Calculated properties

- TiW2Ga3 (Cmmm): HSE06 electronic DOS in a window of about ±0.2 eV centered on the Fermi energy 0.450 states/eV per atom
- Ca2MnI6 (P-31m), 1 GPa: r2SCAN+rVV10 unit cell dimension a 7.457 Å, c lattice constant 6.778 Å, crystal density 4.560 g/cm³, average nearest-neighbor distance 2.961 Å
- Mo2Co (I4/mcm): r²SCAN atomic volume 13.8 Å³/atom
- BaBi2ZrO6 (R3): HSE06 E_form -2.19 eV per atom
- Al2CF2 (R-3m): r2SCAN+D3(BJ) crystal density 3.345 g/cm³, average nearest-neighbor distance 2.030 Å, unit cell dimension a 2.970 Å, c lattice constant 20.28 Å, mean distance between the aluminum site and the 6 closest atoms 2.037 Å
- Sc4AsTe4 (C2/m): PBEsol E_form -1.31 eV per atom
- zinc silicon diphosphide (Pna21), uniaxial strain ∥ [100]: -0.75%: HSE06 atomic volume 19.0 Å³/atom
- TaGeW2Si2 (Amm2): TM (remark: doubtful: it includes the strain energy of another functional's geometry) E_form 0.00 eV per atom
- Mn13CoIr2 (P4/mmm): r²SCAN (remark: doubtful: it relaxed to a cell whose proportions differ from the given one's by over 8%) E_form 0.04 eV per atom
- CdSnSSe (Pmm2), 4 GPa: r2SCAN+rVV10 computed energy gap 0.00 eV
- Sr2ZrPdO6 (Fm-3m): LDA E_form -2.75 eV per atom
- InGaNSb (Pmmm): HSE06 (remark: doubtful: it includes the strain energy of another functional's geometry) E_form 1.08 eV per atom
- InAl2P2Sb (Cm): PET-OMAD-S (machine-learned potential) θ_D^el 324.0 K
- HfFeAs (P-62m): HSE06 (remark: not the ground state) magnetization M 0.88 Bohr magnetons per atom
- Mn2AlGa (P4/mmm), on the lattice of Mn2CuGa: LDA magnetization M 1.01 Bohr magnetons per atom
- Pt7Ni (Fm-3m), non-spin-polarized: PBEsol electronic DOS in a window of about ±0.4 eV centered on the Fermi energy 1.657 states/eV per atom, total energy relative to the FM-initialised calculation 66.74 meV per Ni atom